Task: estimate the the study of doping limits (r2SCAN, against HSE06's band edges) result for the barium oxide BaO3 (Aea2, no. 41).
Answer: p-type doping limit relative to the valence band maximum -0.41 eV

Q: What does the study of doping limits (r2SCAN+rVV10, against HSE06's band edges) give for NaGaGeS4 (I-4)?
A: The p-type doping limit relative to the valence band maximum is 1.32 eV.

Task: estimate the the study of doping limits (r2SCAN+rVV10, against HSE06's band edges) result for ordered Ga0.75Al0.25P (P-43m, no. 215).
Answer: p-type doping limit relative to the valence band maximum -0.40 eV and depth of the n-type pinning level below the bottom of the conduction band -0.32 eV

Q: What does the study of doping limits (r2SCAN, against HSE06's band edges) give for the lithium zinc tungsten oxide Li2Zn2W2O9 (P-3c1, no. 165)?
A: The p-type doping limit relative to the valence band maximum is 2.17 eV.

Q: What does the study of doping limits (r2SCAN, against HSE06's band edges) give for the scandium indium oxide Sc4In2O9 (P-3c1, no. 165)?
A: The p-type doping limit relative to the valence band maximum is 0.89 eV and the depth of the n-type pinning level below the bottom of the conduction band is 0.86 eV.

Q: What does the study of doping limits (r2SCAN, against HSE06's band edges) give for GaGeO3 (P21/c, no. 14)?
A: The p-type doping limit relative to the valence band maximum is 1.52 eV.

Q: What does the study of doping limits (r2SCAN, against HSE06's band edges) give for Ag3P11 (Cm)?
A: The p-type doping limit relative to the valence band maximum is -0.37 eV.

Task: estimate the the study of doping limits (r2SCAN+rVV10, against HSE06's band edges) result for Sb2Se2S (Pnma, no. 62).
Answer: p-type doping limit relative to the valence band maximum 0.19 eV and depth of the n-type pinning level below the bottom of the conduction band 0.346 eV

Q: What does the study of doping limits (r2SCAN+rVV10, against HSE06's band edges) give for AgSbTe (Pnma)?
A: The p-type doping limit relative to the valence band maximum is -0.56 eV and the depth of the n-type pinning level below the bottom of the conduction band is 0.043 eV.

Task: estimate the the study of doping limits (r2SCAN+rVV10, against HSE06's band edges) result for ordered BeTe0.5Se0.5 (P-4m2, no. 115).
Answer: p-type doping limit relative to the valence band maximum -0.79 eV, depth of the n-type pinning level below the bottom of the conduction band 0.34 eV and larger of the n-type and p-type doping limits 0.34 eV

Task: estimate the the study of doping limits (r2SCAN, against HSE06's band edges) result for Ba3SiO (Pnma, no. 62).
Answer: p-type doping limit relative to the valence band maximum -0.03 eV

Task: estimate the the study of doping limits (r2SCAN+rVV10, against HSE06's band edges) result for ordered Mg0.5Cd0.5Te (I-42d, no. 122).
Answer: p-type doping limit relative to the valence band maximum 0.13 eV and depth of the n-type pinning level below the bottom of the conduction band 0.12 eV

Task: estimate the the study of doping limits (r2SCAN+rVV10, against HSE06's band edges) result for chalcopyrite copper gallium ditelluride.
Answer: p-type doping limit relative to the valence band maximum -0.41 eV, depth of the n-type pinning level below the bottom of the conduction band 0.76 eV and lesser of the p-type doping limit above EV and the n-type doping limit below EC -0.41 eV

Task: estimate the the study of doping limits (r2SCAN, against HSE06's band edges) result for MgZn4O5 (Cmc21).
Answer: p-type doping limit relative to the valence band maximum 0.14 eV, depth of the n-type pinning level below the bottom of the conduction band -1.51 eV and lesser of the p-type doping limit above EV and the n-type doping limit below EC -1.51 eV

Q: What does the study of doping limits (r2SCAN+rVV10, against HSE06's band edges) give for stannite copper magnesium tin selenide?
A: The p-type doping limit relative to the valence band maximum is 0.12 eV, the depth of the n-type pinning level below the bottom of the conduction band is 0.36 eV and the lesser of the p-type doping limit above EV and the n-type doping limit below EC is 0.12 eV.

Task: estimate the the study of doping limits (r2SCAN, against HSE06's band edges) result for ZnAl2S4 (Fd-3m).
Answer: p-type doping limit relative to the valence band maximum 1.08 eV, depth of the n-type pinning level below the bottom of the conduction band 0.35 eV and larger of the n-type and p-type doping limits 1.08 eV

Q: What does the study of doping limits (r2SCAN, against HSE06's band edges) give for MgTiN2 (R-3m)?
A: The p-type doping limit relative to the valence band maximum is 0.81 eV, the depth of the n-type pinning level below the bottom of the conduction band is -0.28 eV and the lesser of the p-type doping limit above EV and the n-type doping limit below EC is -0.28 eV.

Q: What does the study of doping limits (r2SCAN+rVV10, against HSE06's band edges) give for the scandium indium telluride ScInTe3 (R3m, no. 160)?
A: The p-type doping limit relative to the valence band maximum is -0.25 eV, the depth of the n-type pinning level below the bottom of the conduction band is 0.13 eV and the lesser of the p-type doping limit above EV and the n-type doping limit below EC is -0.25 eV.

Q: What does the study of doping limits (r2SCAN, against HSE06's band edges) give for orthorhombic cadmium metastannate?
A: The p-type doping limit relative to the valence band maximum is 1.67 eV and the depth of the n-type pinning level below the bottom of the conduction band is -1.39 eV.

Q: What does the study of doping limits (r2SCAN+rVV10, against HSE06's band edges) give for ordered CdSe0.5S0.5 (I-42d, no. 122)?
A: The p-type doping limit relative to the valence band maximum is -0.13 eV and the depth of the n-type pinning level below the bottom of the conduction band is -0.87 eV.

Q: What does the study of doping limits (r2SCAN, against HSE06's band edges) give for Cu2SnSe2S (Cc)?
A: The p-type doping limit relative to the valence band maximum is -0.41 eV, the depth of the n-type pinning level below the bottom of the conduction band is -0.35 eV and the lesser of the p-type doping limit above EV and the n-type doping limit below EC is -0.41 eV.

Q: What does the study of doping limits (r2SCAN+rVV10, against HSE06's band edges) give for Ca3MoO6 (P21/c)?
A: The p-type doping limit relative to the valence band maximum is 1.90 eV and the depth of the n-type pinning level below the bottom of the conduction band is -0.28 eV.

Task: estimate the the study of doping limits (r2SCAN, against HSE06's band edges) result for the hafnium tin oxide Hf3SnO8 (P1, no. 1).
Answer: p-type doping limit relative to the valence band maximum 1.06 eV and depth of the n-type pinning level below the bottom of the conduction band 0.92 eV

Task: estimate the the study of doping limits (r2SCAN+rVV10, against HSE06's band edges) result for the silver cadmium gallium telluride AgCdGaTe3 (C222, no. 21).
Answer: p-type doping limit relative to the valence band maximum 0.15 eV and depth of the n-type pinning level below the bottom of the conduction band 0.24 eV

Task: estimate the the study of doping limits (r2SCAN+rVV10, against HSE06's band edges) result for BeZnSi2N4 (Pc, no. 7).
Answer: p-type doping limit relative to the valence band maximum 1.72 eV and depth of the n-type pinning level below the bottom of the conduction band 1.858 eV

Task: estimate the the study of doping limits (r2SCAN, against HSE06's band edges) result for scheelite-type scandium orthovanadate (I41/a, no. 88).
Answer: p-type doping limit relative to the valence band maximum 1.54 eV and depth of the n-type pinning level below the bottom of the conduction band 0.21 eV

Task: estimate the the study of doping limits (r2SCAN, against HSE06's band edges) result for AlSrSiN3 (Cc, no. 9).
Answer: p-type doping limit relative to the valence band maximum 0.78 eV and depth of the n-type pinning level below the bottom of the conduction band 1.53 eV

Q: What does the study of doping limits (r2SCAN+rVV10, against HSE06's band edges) give for the barium strontium zinc phosphide BaSrZnP2 (Cmc21, no. 36)?
A: The p-type doping limit relative to the valence band maximum is -0.56 eV, the depth of the n-type pinning level below the bottom of the conduction band is -0.55 eV and the larger of the n-type and p-type doping limits is -0.55 eV.

Task: estimate the the study of doping limits (r2SCAN+rVV10, against HSE06's band edges) result for ZnAlAsS (Pmn21).
Answer: p-type doping limit relative to the valence band maximum 0.30 eV and depth of the n-type pinning level below the bottom of the conduction band 0.94 eV

Q: What does the study of doping limits (r2SCAN, against HSE06's band edges) give for Al2CaAs2O7 (R-3c, no. 167)?
A: The p-type doping limit relative to the valence band maximum is 1.24 eV and the depth of the n-type pinning level below the bottom of the conduction band is 1.57 eV.

Task: estimate the the study of doping limits (r2SCAN, against HSE06's band edges) result for LiCaSb (F-43m).
Answer: p-type doping limit relative to the valence band maximum 0.44 eV, depth of the n-type pinning level below the bottom of the conduction band 1.31 eV and lesser of the p-type doping limit above EV and the n-type doping limit below EC 0.44 eV

Q: What does the study of doping limits (r2SCAN, against HSE06's band edges) give for Mg2Si (Fm-3m)?
A: The p-type doping limit relative to the valence band maximum is -0.31 eV and the depth of the n-type pinning level below the bottom of the conduction band is -0.67 eV.